## the reaction C2H5* → CH3* + CH2* on Rh(211)
harmonic transition-state theory on r²SCAN+rVV10//rev-vdW-DF2 results
remark: the same calculation in rev-vdW-DF2 missed its lab check on barriers; the slab's lower magnetic state isn't used
log10 of the forward rate coefficient in s⁻¹ at 200 °C: 3.1
log10 of the forward rate coefficient in s⁻¹ at 300 °C: 4.8
log10 of the forward rate coefficient in s⁻¹ at 400 °C: 6.1
log10 of the backward rate constant in site⁻¹ s⁻¹ at 300 °C and unit coverages: 2.9

## loss of one H atom from adsorbed CH3CH2CHC to the surface, forming CH3CHCHC* and H*, on Si-terminated Mo3Si(110)
harmonic transition-state theory on optB88-vdW//rev-vdW-DF2 results
remark: the same calculation in rev-vdW-DF2 missed its lab check on barriers
log10 of the forward rate coefficient in s⁻¹ at 200 °C: 2.0
log10 of the forward rate coefficient in s⁻¹ at 300 °C: 3.9
log10 of the forward rate coefficient in s⁻¹ at 400 °C: 5.2
log10 of the backward rate constant in site⁻¹ s⁻¹ at 300 °C and unit coverages: 6.5

## CHCHCHCHC(CH)O* + O* → CHCHCHCHC(C)O* + OH* on Ir(211)
harmonic transition-state theory on r²SCAN+rVV10//rev-vdW-DF2 results
remark: the same calculation in rev-vdW-DF2 missed its lab check on barriers
200 °C forward rate constant per site at unit coverages, log10(k/s⁻¹): -3.5
300 °C forward rate constant per site at unit coverages, log10(k/s⁻¹): -0.6
400 °C forward rate constant per site at unit coverages, log10(k/s⁻¹): 1.5
log10 of the backward rate constant in site⁻¹ s⁻¹ at 300 °C and unit coverages: -0.6

## Al(C2H5)3Cl* + Rh(PF3)2* -> Al(C2H5)2Cl* + Rh(C2H5)(PF3)2* on Al/Rh-terminated RhAl (110)
harmonic transition-state theory on optB88-vdW//rev-vdW-DF2 results
remark: the same calculation in rev-vdW-DF2 missed its lab check on barriers; only an estimate, as no saddle converged; further bonds break past the saddle
200 °C forward rate constant per site at unit coverages, log10(k/s⁻¹): 1.6
300 °C forward rate constant per site at unit coverages, log10(k/s⁻¹): 3.4
400 °C forward rate constant per site at unit coverages, log10(k/s⁻¹): 4.8
log10 of the backward rate constant in site⁻¹ s⁻¹ at 300 °C and unit coverages: 1.9

## the reaction CHCHCHCCH* → CHCHCHC* + CH* on Co/Si-terminated CoSi(100)
harmonic transition-state theory on r²SCAN+rVV10//rev-vdW-DF2 results
remark: the same calculation in rev-vdW-DF2 missed its lab check on barriers; the slab's lower magnetic state isn't used
log10 of the forward rate coefficient in s⁻¹ at 200 °C: -0.6
log10 of the forward rate coefficient in s⁻¹ at 300 °C: 1.9
log10 of the forward rate coefficient in s⁻¹ at 400 °C: 3.7
log10 of the backward rate constant in site⁻¹ s⁻¹ at 300 °C and unit coverages: -0.9

## reaction SiF* + H* → HF* + Si* on Si-terminated C54-TiSi2(111)
harmonic transition-state theory on optB88-vdW//rev-vdW-DF2 results
remark: the same calculation in rev-vdW-DF2 missed its lab check on barriers; a lower path, on which other bonds change too, may exist
200 °C forward rate constant per site at unit coverages, log10(k/s⁻¹): -4.3
300 °C forward rate constant per site at unit coverages, log10(k/s⁻¹): -1.2
400 °C forward rate constant per site at unit coverages, log10(k/s⁻¹): 1.0

## elementary step cyclo[C(CHCH2)CCCHCH]* + O* -> cyclo[C(CHCH)CCCHCH]* + OH* on the Ru(10-15) surface
harmonic transition-state theory on RPBE//rev-vdW-DF2 results
200 °C forward rate constant per site at unit coverages, log10(k/s⁻¹): -4.9
300 °C forward rate constant per site at unit coverages, log10(k/s⁻¹): -1.9
400 °C forward rate constant per site at unit coverages, log10(k/s⁻¹): 0.3
log10 of the backward rate constant in site⁻¹ s⁻¹ at 300 °C and unit coverages: 2.4

## dissociation of adsorbed CH3N(CH)CCHN(CH2)CH2 into adsorbed CH3N(C)CCHN(CH2)CH2 and an adsorbed H atom on Ni-terminated δ-Ni2Si(100) (axes b < a < c)
harmonic transition-state theory on r²SCAN+rVV10//rev-vdW-DF2 results
remark: the same calculation in rev-vdW-DF2 missed its lab check on barriers
log10 of the forward rate coefficient in s⁻¹ at 200 °C: 5.9
log10 of the forward rate coefficient in s⁻¹ at 300 °C: 7.2
log10 of the forward rate coefficient in s⁻¹ at 400 °C: 8.1
log10 of the backward rate constant in site⁻¹ s⁻¹ at 300 °C and unit coverages: 10.0

## Ta(CH3O)3N* + H* → Ta(CH3O)2N* + CH3OH* on the N-terminated ε-TaN(10-11) surface
harmonic transition-state theory on optB88-vdW//rev-vdW-DF2 results
remark: the same calculation in rev-vdW-DF2 missed its lab check on barriers; the saddle is only one stage's, and another may be higher; DFT didn't follow the whole path
200 °C forward rate constant per site at unit coverages, log10(k/s⁻¹): -9.6
300 °C forward rate constant per site at unit coverages, log10(k/s⁻¹): -5.6
400 °C forward rate constant per site at unit coverages, log10(k/s⁻¹): -2.8
log10 of the backward rate constant in site⁻¹ s⁻¹ at 300 °C and unit coverages: 4.8

## the reaction cyclo[CCCCCH(O)CH]* → CCHCH(O)CCC* on Mo(110)
harmonic transition-state theory on RPBE//rev-vdW-DF2 results
log10 of the forward rate coefficient in s⁻¹ at 200 °C: 8.7
log10 of the forward rate coefficient in s⁻¹ at 300 °C: 9.5
log10 of the forward rate coefficient in s⁻¹ at 400 °C: 10.1
log10(k_rev/s⁻¹) at 300 °C: 1.4

## the reaction NH3* + O* → NH2* + OH* on Al/Sc-terminated Al3Sc(111)
harmonic transition-state theory on RPBE//rev-vdW-DF2 results
200 °C forward rate constant per site at unit coverages, log10(k/s⁻¹): -1.4
300 °C forward rate constant per site at unit coverages, log10(k/s⁻¹): 0.9
400 °C forward rate constant per site at unit coverages, log10(k/s⁻¹): 2.5
log10 of the backward rate constant in site⁻¹ s⁻¹ at 300 °C and unit coverages: 8.5

## decomposition of adsorbed SiI2OC(CH3)(CHC(CH3)(O)) to adsorbed acetylacetonate and adsorbed SiI2 on the silicon-terminated (111) surface of CoSi2, acac: acetylacetonate
harmonic transition-state theory on r²SCAN+rVV10//rev-vdW-DF2 results
remark: the same calculation in rev-vdW-DF2 missed its lab check on barriers
log10 of the forward rate coefficient in s⁻¹ at 200 °C: 4.5
log10 of the forward rate coefficient in s⁻¹ at 300 °C: 6.3
log10 of the forward rate coefficient in s⁻¹ at 400 °C: 7.5
log10 of the backward rate constant in site⁻¹ s⁻¹ at 300 °C and unit coverages: 9.7

## bond scission of adsorbed AlHCl2 that gives AlHCl* and Cl* on copper (111)
harmonic transition-state theory on rev-vdW-DF2 results
remark: this method missed its lab check on barriers
log10 of the forward rate coefficient in s⁻¹ at 200 °C: 8.9
log10 of the forward rate coefficient in s⁻¹ at 300 °C: 9.5
log10 of the forward rate coefficient in s⁻¹ at 400 °C: 9.9
log10 of the backward rate constant in site⁻¹ s⁻¹ at 300 °C and unit coverages: 12.0
log10 of the fraction of gas-phase collisions with the surface that lead to reaction at 300 °C: 0.0

## dissociation of adsorbed MoNI2 into adsorbed MoI2 and N on Mo/N-terminated β-Mo2N(001)
harmonic transition-state theory on r²SCAN+rVV10//rev-vdW-DF2 results
remark: the same calculation in rev-vdW-DF2 missed its lab check on barriers; only an estimate, as no saddle converged
log10 of the forward rate coefficient in s⁻¹ at 200 °C: -0.6
log10 of the forward rate coefficient in s⁻¹ at 300 °C: 1.5
log10 of the forward rate coefficient in s⁻¹ at 400 °C: 3.1

## reaction Ni(Me-amd)* + H* → Ni* + HMe-amd* on Ni/Si-terminated NiSi(111), HMe-amd: N,N'-dimethylacetamidine, Me-amd: N,N'-dimethylacetamidinate
harmonic transition-state theory on rev-vdW-DF2 results
remark: this method missed its lab check on barriers; the saddle is only one stage's, and another may be higher; DFT didn't follow the whole path
200 °C forward rate constant per site at unit coverages, log10(k/s⁻¹): -2.4
300 °C forward rate constant per site at unit coverages, log10(k/s⁻¹): 0.3
400 °C forward rate constant per site at unit coverages, log10(k/s⁻¹): 2.2
log10 of the backward rate constant in site⁻¹ s⁻¹ at 300 °C and unit coverages: 4.7

## reaction TaCp(CO)2* → TaCp(CO)* + CO* on Si-terminated TaSi2(10-12)
harmonic transition-state theory on rev-vdW-DF2 results
remark: this method missed its lab check on barriers; the surface itself rearranges; the barrier may be too low, as DFT didn't follow the whole path
log10 of the forward rate coefficient in s⁻¹ at 200 °C: 7.0
log10 of the forward rate coefficient in s⁻¹ at 300 °C: 8.2
log10 of the forward rate coefficient in s⁻¹ at 400 °C: 9.0
log10 of the backward rate constant in site⁻¹ s⁻¹ at 300 °C and unit coverages: 3.3